When tetragonal ScCuGa$_{4}$ (space group I4/mmm, no. 139) is calculated with PBEsol, the heat of formation is -0.40 eV per atom.

We ran optB86b-vdW on monoclinic Ag$_{2}$Bi$_{2}$WO$_{7}$ (space group Cc, no. 9) and found that its ρ is 8.81 g/cm^3 and its E$_{hull}$ (compound itself excluded from the hull) is 56 meV/atom.